According to DD-PBE0 on HSE06 geometries, V_{B} in BN (#216) (charge -1, spin 1, about Cs symmetry, nucleus: N with 4 B at 1.56 to 1.59 Å, 2.45 Å from the atom with the most spin, mean of 4 alike) has a ¹⁴N isotropic hyperfine coupling constant of 3.63 MHz, an axial part b of the ¹⁴N hyperfine interaction (A∥ = a_iso + 2b) of 1.24 MHz, a ¹⁴N quadrupole coupling constant e²qQ/h of 0.13 MHz and a site spin magnetisation (Voronoi-cell integration) of 0.038 electrons. According to PBEsol on HSE06 geometries, the (O_{N} + H_{i}) complex in AlN (charge +1, spin 1/2, about Cs symmetry, nucleus: N with 4 Al at 1.87 to 1.90 Å, 2.33 Å from the atom with the most spin, mean of 2 alike) (remark: this charge is never the stable one) has a ¹⁴N isotropic hyperfine coupling constant of 7.21 MHz, an axial part b of the ¹⁴N hyperfine interaction (A∥ = a_iso + 2b) of 3.36 MHz, a ¹⁴N quadrupole coupling constant e²qQ/h of 0.20 MHz and a site spin magnetisation (Voronoi-cell integration) of 0.063 electrons. According to DD-PBE0 on HSE06 geometries, the (Sn_{Ga} + V_{Ga}) complex in GaN (charge -1, spin 1/2, about C1 symmetry, nucleus: N with 4 Ga at 1.94 to 1.96 Å, 2.97 Å from the atom with the most spin, the lower in isotropic coupling's size of 2 such) has a ¹⁴N isotropic hyperfine coupling constant of 4.80 MHz, an axial part b of the ¹⁴N hyperfine interaction (A∥ = a_iso + 2b) of 2.03 MHz, a ¹⁴N quadrupole coupling constant e²qQ/h of 0.05 MHz and a site spin magnetisation (Voronoi-cell integration) of 0.036 electrons. At the PBEsol on HSE06 geometries level, N_{O} in quartz-type GeO2 (charge 0, spin 1/2, about C1 symmetry, nucleus: N with 2 Ge at 1.82 to 1.83 Å, part of the defect and with the most spin) shows a ¹⁴N isotropic hyperfine coupling constant of 18.9 MHz, an axial part b of the ¹⁴N hyperfine interaction (A∥ = a_iso + 2b) of 38.7 MHz and a site spin magnetisation (Voronoi-cell integration) of 0.868 electrons. At the HSE06 hybrid DFT level, the (F_{O} + V_{N}) complex in sinoite (Si2N2O) (charge +1, spin 1/2, about C1 symmetry, nucleus: N with 3 Si at 1.70 to 1.71 Å, 1.7 Å from the atom with the most spin) (remark: this charge is never the stable one) shows a ¹⁴N isotropic hyperfine coupling constant of 18.2 MHz, an axial part b of the ¹⁴N hyperfine interaction (A∥ = a_iso + 2b) of 2.21 MHz, a ¹⁴N quadrupole coupling constant e²qQ/h of -2.26 MHz, a η of 0.06, a site spin magnetisation (Voronoi-cell integration) of 0.044 electrons and a N_s↑ − N_s↓ in the atom's PAW sphere of 0.006 electrons. At the PBEsol on HSE06 geometries level, Cr_{Si} in β-Si3N4 (charge -2, spin 2, about Cs symmetry, nucleus: N with 2 Si at 1.65 to 1.66 Å and 1 Cr at 1.94 Å, 1.94 Å from the atom with the most spin) shows a ¹⁴N isotropic hyperfine coupling constant of -3.45 MHz, an axial part b of the ¹⁴N hyperfine interaction (A∥ = a_iso + 2b) of 0.22 MHz and a site spin magnetisation (Voronoi-cell integration) of 0.048 electrons. According to PBEsol on HSE06 geometries, the (C_{O} + N_{O}) complex in α-Al2O3 (charge 0, spin 1/2, about C1 symmetry, nucleus: N with 1 C at 1.54 Å and 3 Al at 1.84 to 1.95 Å, part of the defect, 1.54 Å from the atom with the most spin) has a ¹⁴N isotropic hyperfine coupling constant of -0.35 MHz, an axial part b of the ¹⁴N hyperfine interaction (A∥ = a_iso + 2b) of 5.22 MHz, a ¹⁴N quadrupole coupling constant e²qQ/h of 3.87 MHz and a site spin magnetisation (Voronoi-cell integration) of 0.092 electrons. At the PBEsol on HSE06 geometries level, the (N_{O} + V_{O}) complex in rutile SnO2 (charge +2, spin 1/2, about C2v symmetry, nucleus: N with 3 Sn at 2.07 to 2.25 Å, part of the defect and with the most spin) shows a ¹⁴N isotropic hyperfine coupling constant of 23.6 MHz, an axial part b of the ¹⁴N hyperfine interaction (A∥ = a_iso + 2b) of 37.3 MHz, a ¹⁴N quadrupole coupling constant e²qQ/h of 2.50 MHz and a site spin magnetisation (Voronoi-cell integration) of 0.837 electrons. According to DD-PBE0 on HSE06 geometries, N on C's site next to a vacancy of C in C (Fd-3m) (charge -1, spin 1, about C3v symmetry, nucleus: N with 3 C at 1.47 Å, part of the defect, 2.74 Å from the atom with the most spin) has a ¹⁴N isotropic hyperfine coupling constant of -2.49 MHz, an axial part b of the ¹⁴N hyperfine interaction (A∥ = a_iso + 2b) of 0.11 MHz, a ¹⁴N quadrupole coupling constant e²qQ/h of -7.27 MHz and a site spin magnetisation (Voronoi-cell integration) of 0.010 electrons. According to DD-PBE0 on HSE06 geometries, the (N_{Si} + V_{Si}) complex in Si (charge 0, spin 1/2, about Cs symmetry, nucleus: N with 3 Si at 1.83 Å, part of the defect, 4.41 Å from the atom with the most spin) has a ¹⁴N isotropic hyperfine coupling constant of 0.50 MHz, an axial part b of the ¹⁴N hyperfine interaction (A∥ = a_iso + 2b) of 0.26 MHz, a ¹⁴N quadrupole coupling constant e²qQ/h of -3.27 MHz and a site spin magnetisation (Voronoi-cell integration) of 0.005 electrons. At the DD-PBE0 on HSE06 geometries level, N on C's site next to a vacancy of Si in 4H-SiC (P63mc) (4H polytype, charge -2, spin 1/2, on the hexagonal site of C and the quasi-cubic site of Si, about C1 symmetry, nucleus: N with 3 Si at 1.76 to 1.77 Å, part of the defect, 3.49 Å from the atom with the most spin) shows a ¹⁴N isotropic hyperfine coupling constant of 0.05 MHz, an axial part b of the ¹⁴N hyperfine interaction (A∥ = a_iso + 2b) of 0.41 MHz, a ¹⁴N quadrupole coupling constant e²qQ/h of -2.73 MHz and a site spin magnetisation (Voronoi-cell integration) of 0.006 electrons. According to HSE06 hybrid DFT, the (F_{O} + N_{O}) complex in monoclinic HfO2 (charge +1, spin 1/2, on the O site with 3 Hf at a mean 2.08 Å and the O site with 3 Hf at a mean 2.08 Å, about C1 symmetry, nucleus: N with 3 Hf at 2.10 to 2.18 Å, part of the defect and with the most spin) (remark: this charge is never the stable one) has a ¹⁴N isotropic hyperfine coupling constant of 16.5 MHz, an axial part b of the ¹⁴N hyperfine interaction (A∥ = a_iso + 2b) of 36.2 MHz, a ¹⁴N quadrupole coupling constant e²qQ/h of 6.65 MHz, a η of 0.08, a site spin magnetisation (Voronoi-cell integration) of 0.848 electrons and a N_s↑ − N_s↓ in the atom's PAW sphere of 0.016 electrons.